DFT results

Within DFT-HSE06, Ta on Al's site in wurtzite AlN [P63mc] (in its lowest form at each charge) (remark: not checked against measurements) is found to have an E_f(strained) − E_f(unstrained) for q = +1 at E_F = E_VBM, hydrostatic ΔV/V_0 = -1.5% of 127 meV, an E_f(strained) − E_f(unstrained) for q = +1 at E_F = E_VBM, hydrostatic ΔV/V_0 = +1.5% of -122 meV, a strain-induced shift in formation energy under -2% in-plane biaxial strain on (001), q = +1, E_F = E_VBM of 231 meV, a strain-induced shift in formation energy under +2% in-plane biaxial strain on (001), q = +1, E_F = E_VBM of -219 meV, a formation energy at -1% strain under [100] uniaxial stress relative to the unstrained crystal, charge state +1, energetically most favourable orientation, Fermi level at the valence band maximum of 19 meV and a formation energy at +1% strain under [100] uniaxial stress relative to the unstrained crystal, charge state +1, energetically most favourable orientation, Fermi level at the valence band maximum of -57 meV. Within DFT-PBEsol, substitutional P in face-centered cubic Al (remark: this method missed its lab check) is found to have a hydrostatic strain-induced shift in formation energy at ΔV/V = -1.5% of -20 meV, a hydrostatic strain-induced shift in formation energy at ΔV/V = +1.5% of 19 meV, a ΔE_f at -2% biaxial strain in the (111) plane of -34 meV, a ΔE_f at +2% biaxial strain in the (111) plane of 27 meV, a formation energy change ΔE_form (uniaxial stress ∥ [100], -1% strain) of -1 meV and a formation energy change ΔE_form (uniaxial stress ∥ [100], +1% strain) of 7 meV. Within DFT-HSE06, a Mn-for-Ga substitution in zinc-blende GaAs [F-43m, no. 216] (ground-state configuration in each charge state) is found to have an E_f(strained) − E_f(unstrained) for q = -1 at E_F = E_VBM, hydrostatic ΔV/V_0 = -1.5% of 33 meV, an E_f(strained) − E_f(unstrained) for q = -1 at E_F = E_VBM, hydrostatic ΔV/V_0 = +1.5% of -34 meV, a change in defect formation energy at -2% biaxial strain in the (001) plane, most favorable orientation, charge state -1, Fermi level at the VBM of -41 meV, a change in defect formation energy at +2% biaxial strain in the (001) plane, most favorable orientation, charge state -1, Fermi level at the VBM of -199 meV, a formation energy at -1% strain under [110] uniaxial stress relative to the unstrained crystal, charge state -1, energetically most favourable orientation, Fermi level at the valence band maximum of -48 meV and a formation energy at +1% strain under [110] uniaxial stress relative to the unstrained crystal, charge state -1, energetically most favourable orientation, Fermi level at the valence band maximum of -48 meV. A Mn-for-Si substitution in zinc-blende SiGe (ordered alloy, lowest-energy configuration for each charge state) was studied in DFT-HSE06 (remark: not checked against measurements), where its E_f(strained) − E_f(unstrained) for q = -1 at E_F = E_VBM, hydrostatic ΔV/V_0 = -1.5% equals 59 meV, its E_f(strained) − E_f(unstrained) for q = -1 at E_F = E_VBM, hydrostatic ΔV/V_0 = +1.5% equals -61 meV, its change in defect formation energy at -2% biaxial strain in the (001) plane, most favorable orientation, charge state -1, Fermi level at the VBM equals -113 meV, its change in defect formation energy at +2% biaxial strain in the (001) plane, most favorable orientation, charge state -1, Fermi level at the VBM equals -428 meV and its formation energy at +1% strain under [110] uniaxial stress relative to the unstrained crystal, charge state -1, energetically most favourable orientation, Fermi level at the valence band maximum equals -101 meV. Within DFT-HSE06, a Si-for-Zr substitution in m-ZrO2 (ground-state configuration in each charge state) (remark: not checked against measurements) is found to have a hydrostatic strain-induced shift in formation energy for charge state q = 0 at ΔV/V = -1.5% of 40 meV, a hydrostatic strain-induced shift in formation energy for charge state q = 0 at ΔV/V = +1.5% of -46 meV, a formation enthalpy change of the defect in charge state 0 with -2% equibiaxial strain in the (001) plane of -372 meV, a formation enthalpy change of the defect in charge state 0 with +2% equibiaxial strain in the (001) plane of 130 meV, a change in defect formation energy at -1% strain under uniaxial stress along [100], charge state 0 of -24 meV and a change in defect formation energy at +1% strain under uniaxial stress along [100], charge state 0 of 23 meV. Within DFT-HSE06, a Zr-for-Ga substitution in ZnGaInO4 [P2/m, no. 10] (ordered cation arrangement, most stable geometry at each charge q) (remark: not checked against measurements) is found to have an E_f(strained) − E_f(unstrained) for q = +1 at E_F = E_VBM, hydrostatic ΔV/V_0 = -1.5% of 193 meV, an E_f(strained) − E_f(unstrained) for q = +1 at E_F = E_VBM, hydrostatic ΔV/V_0 = +1.5% of -188 meV, a strain-induced shift in formation energy under -2% in-plane biaxial strain on (001), q = +1, E_F = E_VBM of -72 meV, a strain-induced shift in formation energy under +2% in-plane biaxial strain on (001), q = +1, E_F = E_VBM of 104 meV, a formation energy relative to the unstrained crystal at -1% strain under [100] uniaxial stress, charge +1, Fermi energy at the valence band edge of -17 meV and a formation energy relative to the unstrained crystal at +1% strain under [100] uniaxial stress, charge +1, Fermi energy at the valence band edge of 16 meV. A Sc-for-Ti substitution in rock-salt TiC was studied in DFT-PBEsol (remark: not checked against measurements), where its hydrostatic strain-induced shift in formation energy at ΔV/V = -1.5% equals 100 meV, its hydrostatic strain-induced shift in formation energy at ΔV/V = +1.5% equals -99 meV, its ΔE_f at -2% biaxial strain in the (001) plane equals 219 meV, its ΔE_f at +2% biaxial strain in the (001) plane equals -195 meV, its formation energy change ΔE_form (uniaxial stress ∥ [100], -1% strain) equals 44 meV and its formation energy change ΔE_form (uniaxial stress ∥ [100], +1% strain) equals -40 meV. Within DFT-PBEsol, C on Si's site in C54 TiSi2 [Fddd] (remark: not checked against measurements) is found to have a hydrostatic strain-induced shift in formation energy at ΔV/V = -1.5% of -105 meV, a hydrostatic strain-induced shift in formation energy at ΔV/V = +1.5% of 98 meV, a ΔE_f at -2% biaxial strain in the (001) plane of -202 meV, a ΔE_f at +2% biaxial strain in the (001) plane of 131 meV, a formation energy change ΔE_form (uniaxial stress ∥ [100], -1% strain) of -28 meV and a formation energy change ΔE_form (uniaxial stress ∥ [100], +1% strain) of 20 meV.